compound; symmetry; case; functional; result
CdHgSeTe; P3m1; (11-20) surface, 9.1 Å film; PBE; "mean distance to the nearest neighbour 2.694 Å; distance between the film's outermost nuclei 7.575 Å; shortest distance between two atoms 2.618 Å"
Zr; -; (111) thin film, around 10 angstroms thick, outermost zirconium swapped out for titanium; PBEsol; "mean distance to the nearest neighbour 2.881 Å; height between the outermost atoms 7.119 Å; distance from a replaced site to the nearest atom of the rest of the film 2.881 Å"
Sn3S2Te4; -; two-dimensional crystal; PBEsol; "mean distance to the nearest neighbour 2.743 Å; height between the outermost atoms 3.665 Å; lattice constant a 6.733 Å; mean distance from Te to its 3 nearest neighbours 2.928 Å"
Ti3NbN4; P4/mmm; (110) surface, 10.8 Å film; PBE; "mean distance to the nearest neighbour 2.081 Å; distance between the film's outermost nuclei 9.009 Å; shortest distance between two atoms 2.005 Å"
L10 CoPt; P4/mmm; (1 1 0) surface plane, thickness t = 7.5 Å; PBEsol; "mean distance to the nearest neighbour 2.539 Å; distance between the film's outermost nuclei 5.614 Å; shortest distance between two atoms 2.521 Å"
WMo2; -; (010) thin film, t_film ≈ 9 Å, surface ∥ parent {110}_cubic, outermost Mo → Re; PBEsol; "mean distance to the nearest neighbour 2.632 Å; height between the outermost atoms 6.636 Å; distance from a replaced site to the nearest atom of the rest of the film 2.601 Å"
CoCu; P-6m2; (11-20) surface plane, thickness t = 6.1 Å; PBEsol; "mean distance to the nearest neighbour 2.357 Å; distance between the film's outermost nuclei 4.904 Å; shortest distance between two atoms 2.279 Å"
NbWMo; Cmcm; (0 0 1) surface plane, thickness t = 11.4 Å; PBE; "mean distance to the nearest neighbour 2.717 Å; distance between the film's outermost nuclei 9.108 Å; shortest distance between two atoms 2.676 Å"